DFT results

Calculations on CH$_{3}$NC(CH$_{2}$)NCH$_{2}$(ads) → CH$_{3}$NC(CH$_{2}$)NCH(ads) + H(ads) on the Ru(10$\bar{1}$1) surface with rev-vdW-DF2 (remark: this method missed its lab check) yield an E$_{a}$ from the adsorbed reactant of 0.47 eV.